Computed values

| Formula | Symmetry | System | Theory | Remark | Result |
|---|---|---|---|---|---|
| HfZrO4 | Pc | vacancy of Hf next to a vacancy of O, polar orthorhombic phase, Hf and Zr in alternate (001) planes, charge -1, spin 1/2, on the O site with 2 Hf and 1 Zr at a mean 2.11 Å, about C1 symmetry, nucleus: Hf with 7 O at 2.06 to 2.25 Å, 3.82 Å from the atom with the most spin | HSE06 | this charge is never the stable one; the isotropic part lacks core polarization | isotropic ¹⁷⁷Hf hyperfine coupling a -5.41 MHz; axial ¹⁷⁷Hf hyperfine coupling b (A∥ = a + 2b) 1.25 MHz |
| gas-phase dissociative ionization e⁻ + SnEt2Cl → SnEtCl + C2H5⁺ + 2 e⁻ | - | - | ωB97M-V//ωB97X-D3(BJ) | not checked against measurements | thermochemical threshold energy at 0 K 9.24 eV |
| zeta-niobium(V) oxide | - | Ru incorporated on the Nb sublattice (Ru_Nb) | r²SCAN with HSE06 band edges | a further charge may be stable | highest stable charge 3 e; lowest stable charge -3 e |
| unsupported 8-cation-layer (110) slab cleaved from ferroelectric o-HfO2 (Pca21) | - | polar axis c, with 1 H2O taken up on each face per 36 Å² cell | PBEsol on r²SCAN+rVV10 geometries | not checked against measurements | energy relative to the bulk monoclinic (P21/c) phase and free H2O at 0 K 274.9 meV per cation; energy of the crystal that it was cut from relative to the bulk monoclinic (P21/c) phase 60.0 meV per cation |
| non-crystalline In–Ga–Zn oxide with [In]:[Ga]:[Zn] = 5:1:3 | - | O atom (neighbours Zn at 2.11 Å (which has 4 O), In at 2.12 Å (5 O), Zn at 2.20 Å (5 O), In at 2.32 Å (5 O); 2.54 Å from the defect) at an O vacancy (charge +2; the missing O was bonded to 3 In; nearest metals In at 2.3 Å, In at 2.6 Å, In at 2.6 Å, Zn at 2.9 Å and In at 2.9 Å) | r²SCAN ΔSCF | not checked against measurements; a learned potential made the glass; without the cell's charged background, about 0.2 eV higher per unit of positive charge | core-level O 1s binding-energy shift (relative to its element's mean in the defect-free film) 0.02 eV |
| non-crystalline In–Ga–Zn oxide with [In]:[Ga]:[Zn] = 4:2:3 | - | O atom (neighbours Zn at 1.98 Å (which has 4 O), Zn at 2.03 Å (4 O), In at 2.15 Å (5 O), In at 2.28 Å (4 O); 2.82 Å from the defect) at an O vacancy (charge 0; the missing O was bonded to 2 In and 2 Zn; nearest metals In at 2.1 Å, Zn at 2.1 Å, Zn at 2.6 Å, In at 3.2 Å and In at 3.5 Å) | LAK on r²SCAN geometries | such values missed their lab check; a learned potential made the glass; it may ionize in a larger cell; includes a lasting rearrangement of the glass | quadrupole coupling C_Q of ¹⁷O 2.94 MHz; field-gradient asymmetry η 0.70 |
| Mo adatom on free-standing 1L 1H-MoS2 with one top-face S atom exchanged for O | - | - | HSE06+rVV10 on r²SCAN+rVV10 geometries | not checked against measurements; assumes that the spin changes freely | barrier to pass through the sheet from its deepest site 2.99 eV |
| an O vacancy near the interface of SiO2 on GaN(1-100) | - | 2.2 Å into the amorphous SiO2 from interface 2, at a site bonded to 2 Si | HSE06 | one site in one model | net spin moment (charge state 0) 0.00 μB; shortest distance across the vacancy, Si-Si (charge state 0) 2.37 Å |
| MgO | Fm-3m | cleavage on the (311) plane, cut between atomic planes 0.63 Å apart, with O outermost on one side and Mg on the other | r2SCAN | - | rigid separation energy (at a rigid opening of 0.15 Å) 0.170 J/m²; rigid separation energy (at a rigid opening of 0.3 Å) 0.576 J/m²; rigid separation energy (at a rigid opening of 0.45 Å) 1.111 J/m²; rigid separation energy (at a rigid opening of 0.6 Å) 1.713 J/m²; rigid separation energy (at a rigid opening of 0.8 Å) 2.554 J/m²; rigid separation energy (at a rigid opening of 1.05 Å) 3.596 J/m² |
| heavily doped Ge (Fd-3m) with Sb substituting for 1.85% of the host atoms (8.1×10²⁰ cm⁻³) | - | periodic array of neutral dopants, at the undoped r2SCAN lattice, no spin-orbit coupling, conduction band edge taken at L | HSE06 on r²SCAN geometries | not checked against measurements | number of free electrons per dopant 1 |
| Hf(MeCp)2Me(OMe) adsorbed on dried amorphous SiO2, with strained, exposed Si and 1.4 free OH per nm² | - | coverage 0.69 per nm², intact | RPBE-D3//r²SCAN+rVV10 | the same calculation in r2SCAN+rVV10 missed its lab check; one small patch, and a learned potential made the glass; the surface is metastable, as it has a lower form | adsorption energy (negative if bound) -1.62 eV |
| 3-atom aluminum nucleus on clean WC(0001) (W-terminated) | - | lowest form found, unreacted with the surface | r²SCAN+rVV10 | this method missed its lab check | binding energy per atom against isolated adatoms (positive if bound) 0.88 eV; energy to detach one atom as an isolated adatom 1.63 eV; energy per atom relative to the bulk metal -0.54 eV; binding energy per atom against free atoms (positive if bound) 4.28 eV |
| antipolar orthorhombic (Pbca) Hf0.5Zr0.5O2 with B on 6.25% of the cation sites and compensating vacancies on 1.56% of the O sites | - | stress-free, one quasi-random Hf15Zr15B2O63 cell | HSE06 on r²SCAN+rVV10 geometries | not checked against measurements | highest filled level relative to the polar Pca21 phase's (aligned at the anions) 0.05 eV; lowest empty level relative to the polar Pca21 phase's (aligned at the anions) -0.04 eV |
| W(110) with adsorbed BF | - | - | rev-vdW-DF2 | this method missed its lab check | formation energy (against BH3(g), HF(g) and H2(g)) -2.83 eV |
| CdS | P63mc | prismatic stacking fault on (11-20), with a shift of 1/2[1-101] | PBEsol on r²SCAN geometries | not checked against measurements | fault energy 248 mJ/m² |
| gas-phase reaction Cu(NEtMe) → CuH + MeN=CHMe | - | - | transition-state theory on PBE0-D3(BJ) | not checked against measurements | log10 of the high-pressure rate constant in s⁻¹ (200 °C) -2.1; log10 of the high-pressure rate constant in s⁻¹ (300 °C) 0.6; log10 of the high-pressure rate constant in s⁻¹ (400 °C) 2.5 |
| aqueous [Fe(NH3)6]²⁺ | - | octahedral, quintet | B3LYP-D4/C-PCM with no outer waters | - | highest harmonic wavenumber 3568 cm-1 |
| MeOH adsorbed on bare GaAs(110) | - | coverage 0.74 per nm², intact | HSE06-D3//r²SCAN+rVV10 | the same calculation in r2SCAN+rVV10 missed its lab check | adsorption energy (negative if bound) -0.99 eV |
| Ag (silver) | Fm-3m, cubic | freestanding [100]-oriented nanowire, 0.87 nm in diameter,, 14 atoms per repeat | PBEsol on rescaled r²SCAN geometries | - | density of states at the Fermi level 0.442 states/(eV atom) |
| D513 Ni2Al3(11-20) with one adsorbed F atom per cell | - | 135 Å² surface cell | PBEsol + Boltzmann transport | the same calculation in r2SCAN missed its lab check on pure metals | diffuseness 1 - p of electron scattering (share of drift momentum lost, 0 if specular) 0.261; added resistivity times thickness per surface of a thick film (averaged over current directions) 7.26 μΩ cm nm; added resistivity times thickness per surface of a thick film (current along [0001]) 7.88 μΩ cm nm; added resistivity times thickness per surface of a thick film (current along [1-100]) 6.64 μΩ cm nm; diffuse-scattering cross-section per defect 20.4 Å²; rise in resistivity times thickness over the clean surface's, scaled to one defect per nm² 5.67 μΩ cm nm |
| glassy AlN | - | one Ar atom, at one cell's lowest site, centred 2.19 Å from the nearest atom of the undisturbed glass, closest contact Ar to N 2.46 Å | r²SCAN on r²SCAN+rVV10 geometries | not checked against measurements; a learned potential made the glass | solution energy (from the free gas, negative if bound) 3.65 eV |
| (001)-oriented SrTiO3/BaTiO3 perovskite superlattice | - | 3 and 1 cation planes in turn, stress-free, space group Cm, pseudocubic axes a ≤ b | r²SCAN+rVV10 | this method missed its lab check; the cell is polar, so this may be a frozen ferroelectric's response; its symmetry isn't settled; omits the quantum motion that keeps real SrTiO3 non-polar | soft-mode frequency along a 93 cm-1; soft-mode frequency along b 93 cm-1; soft-mode frequency along c 102 cm-1; soft-mode share of the ionic permittivity along a 0.51; soft-mode share of the ionic permittivity along b 0.51; soft-mode share of the ionic permittivity along c 0.42 |
| surface reaction OH_ads → H_ads + O_ads on the Si termination of IrSi(011) (cell parameters b < a < c) | - | - | harmonic transition-state theory on rev-vdW-DF2 | this method missed its lab check on barriers | log10 of the forward rate constant in s⁻¹ (200 °C) -1.1; log10 of the forward rate constant in s⁻¹ (300 °C) 1.3; log10 of the forward rate constant in s⁻¹ (400 °C) 3.0; log10 of the backward rate constant in s⁻¹ (300 °C, per site at unit coverages) 10.2 |
| reaction Ti(cyclo[CCHCHCHCHCH])* → Ti* + cyclo[CCHCHCHCHCH]* on Al-terminated γ-TiAl(110) | - | - | harmonic transition-state theory on rev-vdW-DF2 | this method missed its lab check on barriers; no saddle was found on the path | log10 of the forward rate constant in s⁻¹ (200 °C) -4.7; log10 of the forward rate constant in s⁻¹ (300 °C) -1.3; log10 of the forward rate constant in s⁻¹ (400 °C) 1.1 |
| gas-phase dissociative electron attachment e⁻ + AlMe(AsH3) → Al(AsH3)⁻ + CH3 | - | - | CCSD(T)//ωB97X-D3(BJ) | not checked against measurements | thermochemical threshold energy at 0 K 2.38 eV |
| gold atom replacing tungsten in a free-standing 2H-WSe2 monolayer | - | - | HSE06 | not checked against measurements | formation energy when neutral (from fcc Au and bcc W) 5.86 eV |
| cubic BAs | F-43m | Al on B's site | r2SCAN | - | distance from the Al atom to its nearest neighbour, As (charge 0) 2.26 Å; displacement of the Al atom from the lattice site (charge 0) 0.01 Å |
| conversion of adsorbed Ti(NH)Br2 and adsorbed hydrogen into adsorbed Ti(NH)Br and adsorbed HBr on N/Ti-terminated TiN(100) | - | - | harmonic transition-state theory on r²SCAN+rVV10//rev-vdW-DF2 | the same calculation in rev-vdW-DF2 missed its lab check on barriers; freeing the products takes more than this barrier; only an estimate, as no saddle converged; a reactant or product has no intact minimum | log10 of the forward rate constant in s⁻¹ (200 °C, per site at unit coverages) -13.2; log10 of the forward rate constant in s⁻¹ (300 °C, per site at unit coverages) -8.6; log10 of the forward rate constant in s⁻¹ (400 °C, per site at unit coverages) -5.3 |
| SiC (silicon carbide) | F-43m, cubic | scandium on a silicon site at an antiphase domain boundary lying on (110), after sliding sideways from the ideal structure, charge -1 | r2SCAN | not checked against measurements; the reference site may not be converged | segregation energy (on the site nearest the fault plane, negative if bound) 0.792 eV; segregation energy (on the lowest site near the fault, negative if bound) -0.488 eV |
| pair of neutral Pd and In atoms in vacuum | - | lowest electronic state found, spin-unrestricted | scalar-relativistic r²SCAN | - | expectation value of S² (0.35 Å apart) 8.78; expectation value of S² (0.4 Å apart) 3.77; expectation value of S² (0.45 Å apart) 3.76; expectation value of S² (0.5 Å apart) 15.76; expectation value of S² (0.6 Å apart) 0.76; expectation value of S² (0.7 Å apart) 0.76 |
| a-SiO2 (1 OH per 6 Si, Si36O75H6 supercell) | - | reaction Si-O + NH3 → Si-NH2 + H-O of one molecule with one Si-O bond, at the bond with the lowest transition state found | r²SCAN on r²SCAN+rVV10 geometries | barely checked against measurements; the glass is a bond-switching model; probably about 0.2 eV too low, to judge by coupled cluster on molecules | activation barrier (from the molecule's lowest state beside the bond) 0.78 eV |
| (2×2) phase of fcc-site O on Ir(111) at 1/4 ML coverage | - | Cl atom (bonded to Ir of the surface) of reacted PCl3 (split into Cl2P (on Ir and O) and Cl (on Ir)), coverage 0.98 per nm² | r²SCAN on r²SCAN+rVV10 geometries | other products may be lower | Bader charge of Cl (ground state) -0.40 e; Bader charge of Cl (with the core hole, counting its charge) 0.05 e; adsorbate's gain of Bader electrons with the core hole (which overstates the charge transfer) 0.62 |